Calculated properties

methylated a-SiO₂ slab modeling SiOCH, bearing 2.8 Si-CH₃ groups and 1.4 OH groups per nm², reaction O-[C3H9Si]* + Si2Cl6 → O-Si(SiCl3)Cl2* + [C3H9Si]Cl at a full inhibitor layer of (dimethylamino)trimethylsilane (bound by SiMe3(NMe2) + H* → SiC3H9* + C2H7N; 0.7 per nm²), supercell area 1.45 nm², p_gas = 10 Pa; transition-state theory on r²SCAN+rVV10 (remark: not checked against measurements; an unconfirmed saddle; one patch of a glass that a learned potential made; the slab may have a lower form; with estimated vibrations); base-10 logarithm of the per-site net rate in s⁻¹ at 250 °C, assuming no competing reactions -20.6; base-10 logarithm of the per-site net rate in s⁻¹ at 400 °C, assuming no competing reactions -16.4; base-10 logarithm of the per-site net rate in s⁻¹ at 550 °C, assuming no competing reactions -13.6
amorphous multicomponent oxide with In, Ga and Zn cations in a mole ratio of 2:1:1, In atom (bonded to 6 O; 3.12 Å from the defect) at interstitial H (charge +1; as a hydroxyl; nearest metals Ga at 2.3 Å, Zn at 2.5 Å, In at 2.7 Å, Ga at 2.7 Å and Zn at 2.8 Å); HSE06 on r²SCAN geometries (remark: such values missed their lab check, which had only other elements; a learned potential made the glass); QCC C_Q for In-115 -189 MHz
Ba₃Ti₂O₇ in the Ruddlesden-Popper structure, (001) film at +2% biaxial strain, space group Fmm2, the ideal Ruddlesden-Popper cell's axes a ≤ b, single domain at 0 K and fixed strain; LDA (remark: the same calculation in r2SCAN+rVV10 missed its lab check; the cell is polar, so this may be a frozen ferroelectric's response); smallest principal component of the static permittivity tensor 23.2; intermediate principal component of the diagonalized static dielectric tensor 33.6; static dielectric constant κ along the highest-permittivity principal axis 53.9
SiHCH₃(ads) → SiCH₃(ads) + H(ads) on Ni-terminated δ-Ni₂Si(100) (axes b < a < c); harmonic transition-state theory on optB88-vdW//rev-vdW-DF2 (remark: the same calculation in rev-vdW-DF2 missed its lab check on barriers); lg(k_fwd/s⁻¹) at 200 °C 10.4; lg(k_fwd/s⁻¹) at 300 °C 10.9; lg(k_fwd/s⁻¹) at 400 °C 11.3; log10 of the reverse rate constant in s⁻¹ at 300 °C, per site at unit coverages 11.4